crystal, symmetry, case, functional, share of Al p at the bottom of a free layer's empty states [%], share of S s at the bottom of a free layer's empty states [%], share of S p at the bottom of a free layer's empty states [%]
Al1 S1, P6₃/mmc, orbitals: Al S, r²SCAN+D3, 48, 10, 23